First-principles data

Task: estimate the ωB97M-V//r2SCAN+rVV10 result for the reaction O-WF5* + BH3 → O-WHF4* + BH2F (ligand swap with a co-reactant; following O-H* + WF6 → O-WF5* + HF; the grafted W is bonded to one O of the surface) on α-cristobalite SiO2(101) with 4.9 single silanols per nm² (1.63 nm² cell) (remark: not checked against measurements; a higher saddle may lie on the way; a lower path may exist).
Answer: ΔE‡ (largest minimum-to-saddle-point energy rise) 0.79 eV, ETS − E(separated reactants) -0.03 eV, ΔE‡_rev, largest rise from a minimum to a saddle 0.47 eV and overall energy barrier including desorption (largest rise from any state to a later one) 0.89 eV

Task: estimate the rev-vdW-DF2//r2SCAN+rVV10 result for the etch step (*Ge)3GeCl + H2O(g) → (*Ge)2GeCl(OH) + *GeH (H2O breaking the Ge-Ge back bond) on Ge(111) whose top-layer Ge atoms each carry one H (A = 1.25 nm² per surface cell) (remark: r2SCAN+rVV10 missed its lab check on barriers).
Answer: E(TS) − E(adsorbed state) 2.15 eV, ETS − E_separated reactants 1.95 eV and Eb,rev 1.11 eV